Simulation summary

Q: What does r2SCAN give for the (10-17) face of yttrium nickel germanide (YNi6Ge4) (R-3m)?
A: The E_vac − E_F is 4.20 eV.

Task: estimate the r2SCAN result for the (112) face of vanadium nickel germanide (VNiGe) (Pnma).
Answer: E_vac − E_F 4.65 eV

Q: What does r2SCAN give for the (102) face of niobium carbide (Nb3C2) (Fddd)?
A: The E_vac − E_F is 3.61 eV.

Task: estimate the r2SCAN result for the (121) surface of Ca2Rh3Al5 (Ibam).
Answer: E_vac − E_F 3.04 eV

Q: What does r2SCAN give for the (001) surface of CaNi2Si2 (I4/mmm) (no spin)?
A: The E_vac − E_F is 2.30 eV.

Task: estimate the r2SCAN result for the (133) surface of Fe2Pd6Cu (Fmmm).
Answer: E_vac − E_F 4.80 eV

Task: estimate the r2SCAN result for the (112) face of yttrium iron boride (YFeB2) (Pnma).
Answer: E_vac − E_F 3.49 eV

Task: estimate the r2SCAN result for the (210) surface of TbRhAs (Pnma).
Answer: E_vac − E_F 3.87 eV

Task: estimate the r2SCAN+rVV10 result for the (112) surface of ThWSi2 (Pnma).
Answer: E_vac − E_F 4.13 eV

Q: What does r2SCAN give for the (001) surface of La3PtSn (Pnma)?
A: The E_vac − E_F is 2.38 eV.

Q: What does r2SCAN+rVV10 give for the (001) face of scandium selenide (ScSe3) (P21/m)?
A: The E_vac − E_F is 5.89 eV.

Task: estimate the r2SCAN result for the (110) face of gallium titanium nitride (GaTi8N4) (I4/m).
Answer: E_vac − E_F 3.68 eV

Q: What does r2SCAN give for a (10-11)-oriented intermetallic Y2Ni4Ga3 surface (R-3m) (non-spin-polarized)?
A: The E_vac − E_F is 3.23 eV.

Task: estimate the r2SCAN result for the (211) surface of Gd3InN (Pm-3m).
Answer: E_vac − E_F 2.69 eV

Task: estimate the r2SCAN result for a (110)-oriented Ti4CO surface (Imma).
Answer: E_vac − E_F 3.84 eV

Q: What does r2SCAN give for the (001) surface of TaMoN2 (Pmmn)?
A: The E_vac − E_F is 3.63 eV.

Task: estimate the r2SCAN result for the (211) face of yttrium palladium phosphide (Y4Pd12P) (Im-3m).
Answer: E_vac − E_F 3.83 eV

Q: What does r2SCAN give for the (31-2) surface of MgZr4N5 (C2/m)?
A: The E_vac − E_F is 2.06 eV.

Task: estimate the r2SCAN result for the (10-10) face of scandium iron antimonide (Sc6FeSb2) (P-62m).
Answer: E_vac − E_F 3.28 eV

Q: What does r2SCAN give for a (20-23)-oriented intermetallic Pd2HfGa surface (P63/mmc)?
A: The E_vac − E_F is 4.16 eV.

Q: What does r2SCAN give for a (310)-oriented CsCl-type ZrZn surface?
A: The E_vac − E_F is 3.80 eV.

Q: What does r2SCAN+rVV10 give for a (001)-oriented SbTeSe4 surface (P2/m)?
A: The E_vac − E_F is 5.39 eV.

Q: What does r2SCAN give for a (110)-oriented intermetallic MgRh2In surface (Fm-3m)?
A: The E_vac − E_F is 4.41 eV.

Task: estimate the r2SCAN result for the (210) surface of Heusler Co2ZrSn (Fm-3m).
Answer: E_vac − E_F 3.88 eV

Q: What does r2SCAN give for a (001)-oriented intermetallic ScMg2 surface (Cmcm)?
A: The E_vac − E_F is 3.81 eV.

Task: estimate the r2SCAN+rVV10 result for the (111) surface of Lu2IrAg (Fm-3m).
Answer: E_vac − E_F 3.36 eV

Task: estimate the r2SCAN result for a (321)-oriented intermetallic Ta3Co surface (Pm-3n).
Answer: E_vac − E_F 3.88 eV

Q: What does r2SCAN give for a (112)-oriented intermetallic Pd12InBi3 surface (P4/mmm)?
A: The E_vac − E_F is 4.37 eV.

Q: What does PBEsol give for the (0001) face of hafnium carbide (Hf4C3) (R-3m)?
A: The E_vac − E_F is 4.72 eV.

Task: estimate the r2SCAN result for the (100) face of hafnium zirconium carbide (HfZr2C2) (Fddd).
Answer: E_vac − E_F 3.44 eV

Q: What does r2SCAN give for the (001) surface of TiNbCu2 (P4/nmm)?
A: The E_vac − E_F is 3.89 eV.

Q: What does r2SCAN give for the (110) surface of HfTiN2 (P4/mmm)?
A: The E_vac − E_F is 2.29 eV.